At the PBEsol (partly with r²SCAN force constants) + T-matrix and Boltzmann transport level, P_{Ga} in β-gallium oxide (tetrahedrally coordinated Ga site, charge state +2, free-carrier scattering neglected, defect concentration 1 × 10²⁰ cm⁻³, directionally averaged) (remark: the same calculation in r2SCAN missed its lab check on dopants that give free carriers; the defect's scattering is probably a little low) shows a kL (T = 300 K, boundary scattering length 20 nm) of 5.00 W/m-K, a kL (T = 300 K, boundary scattering length 100 nm) of 7.86 W/m-K and a kL (T = 300 K, boundary scattering length 1000 nm) of 11.8 W/m-K.